Simulation summary

When the recoil ejection of O from the surface of reconstructed clean m-HfO₂(001) surface (outward normal impulse on the oxygen atom, bound to the surface via 4 hafnium neighbors and recessed 2.13 Å from the highest atom, 1.06 nm² simulation cell at 0 K) is calculated with RPBE on r2SCAN geometries (remark: not checked against measurements), the energy to remove a neutral O atom to infinity without relaxation is 8.82 eV.